An interstitial H atom (Hᵢ) in Al₅C₃N [P6₃/mmc, #194] was studied in DD-RSH-CAM, where its transition level above valence band (+1/-1) equals 1.95 eV and its transition level below conduction band (+1/-1) equals 0.62 eV.

Within r²SCAN with HSE06 band edges, Ga on Ge's site in kyanite-type Al2GeO5 [P-1] (site 2i at 0.21 0.7 0.07, in the growth that favours it most) (remark: further charges may be stable) is found to have a formation energy with Fermi level at valence band top (charge 0) of 1.51 eV and a formation energy with Fermi level at valence band top (charge -1) of 3.34 eV.

Within DFT-HSE06, a W–Zr defect pair (W_Hf–Zr_Hf) in monoclinic hafnium dioxide (remark: some electrons of W_Hf–Zr_Hf(-3) may be the host's own; some electrons of W_Hf(-3) may be the host's own) is found to have a binding energy (positive if they attract) (W_Hf(-3) + Zr_Hf(0) → W_Hf–Zr_Hf(-3)) of 0.17 eV.

Interstitial H in RbBe2P3O10 [C2/c] was studied in r²SCAN with HSE06 band edges, where its transition level above valence band (+1/-1) equals 4.08 eV and its transition level below conduction band (+1/-1) equals 3.52 eV.

A N substitutional on O (N_O) in Mg₄ZnO₅ [C2/m, #12] (site 4i at 0.4 0 0.1) was studied in r²SCAN with HSE06 band edges, where its emission width at 300 K (electron capture at charge 0) equals 0.69 eV.

C on O's site in In2TeO6 [P321] (site 6g at 0.09 0.21 0.22) was studied in r²SCAN with HSE06 band edges (remark: further charges may be stable), where its emission width at 300 K (hole capture at charge +3) equals 0.64 eV.

Within DFT-HSE06, a random substitutional alloy of Cu₃AsS₂.₅Se₁.₅ [I4̄2m, #121] is found to have a computed band gap of 0.33 eV.

Within r²SCAN+rVV10 with HSE06 band edges, a Nb substitutional on Zr (Nb_Zr) in Zr₂SeS₃ [C2/m, #12] (site 4i at 0.25 0 0.12) is found to have an emission width at 300 K (hole capture at charge 0) of 0.30 eV.